DFT results

HSEsol gives a 2D form of MgCl2 (anhydrous magnesium chloride) (two layers, parallel, Cl over Cl) a computed energy gap of 7.22 eV.
HSE06@PBE predicts that a 2D form of Bi2S3 (bismuth sulphide) (two layers, turned 180°, S over S) has a computed energy gap of 1.56 eV.
DFT-PBE predicts that AlAs (aluminium arsenide) (P6_3mc, hexagonal) has a computed energy gap of 0.00 eV. As measured, AlAs (cubic, F-43m) has a band gap of 2.16 eV (indirect).
DFT (r2SCAN) gives CsRbSn2Br6 (P4/mmm) (1 + 1 superlattice) a computed energy gap of 0.76 eV.
PW91 gives Nb2Mo2W2IrPt (P1) (2 + 2 superlattice) a computed energy gap of 0.00 eV.
LDA (VWN) predicts that a 2D form of SnS2 (stannic sulfide) (two layers, parallel, S over Sn) has a computed energy gap of 1.15 eV.
LDA+U predicts that MnSO4 (Cmcm) has a computed energy gap of 3.34 eV.
PBE0@PBE predicts that BaSrZrSnO6 (Pmmm, orthorhombic) (1 + 1 superlattice) has a computed energy gap of 5.68 eV.